## GeO2 on (110)-oriented Ge, Ge atom (bonded to 3 Ge at 2.43 to 2.45 Å; 0.0 Å from the defect's centre; 0.9 Å into the Ge from the interface) at a Ge dangling bond (backed by three Ge) (charge 0; spin moment 1 μB; 0.9 Å into the Ge from the interface) in a stack
HSE06 results
remark: one small model of the interface
ground-state intrinsic atomic orbital (IAO) charge on the germanium atom: 0.02 e